{"compound": "La4Si3O12", "space_group": "I-43d, #220", "method": "HSE06 hybrid DFT", "calculated band gap [eV]": 6.4}
{"compound": "InOBr", "space_group": "Pmmn, #59", "method": "rev-vdW-DF2", "calculated band gap [eV]": 1.9}
{"compound": "CO2", "space_group": "I-42d, #122", "method": "r²SCAN+rVV10", "calculated band gap [eV]": 8.6}
{"compound": "EuTa7O19", "space_group": "P-6c2, #188", "method": "HSE06 hybrid DFT", "calculated band gap [eV]": 2.8}